DFT results

Calculations on GaAl2P3 [I-4m2] (+1% biaxial strain in the (001) plane) with PBEsol (remark: without LO-TO splitting) yield a top zone-centre optical mode of 440 cm-1.
Calculations on tetragonal AuPt2Mg3 [P4/mmm] ((110) plane strained biaxially by +1.5%) with r²SCAN (remark: without LO-TO splitting) yield a top zone-centre optical mode of 309 cm-1.
With r²SCAN, we obtain for KNaMg2Ge4O10F2 [C2/m] (remark: without LO-TO splitting) a top zone-centre optical mode of 905 cm-1.
Calculations on tetragonal Au2SrO4 [I41/a] with PBEsol (remark: without LO-TO splitting) yield a top zone-centre optical mode of 621 cm-1.
Calculations on Sr2NbO4 [I4/mmm] (at 5 GPa) with PBEsol (remark: without LO-TO splitting) yield a top zone-centre optical mode of 684 cm-1.
With PBEsol, we obtain for orthorhombic AgW5 [Cmmm] (remark: without LO-TO splitting) a top zone-centre optical mode of 205 cm-1.
Calculations on CaCu2In [P4/mmm] with GAM (remark: without LO-TO splitting) yield a top zone-centre optical mode of 230 cm-1.
Calculations on tetragonal Y2SbO2 [I4/mmm] with LDA (remark: without LO-TO splitting) yield a top zone-centre optical mode of 570 cm-1.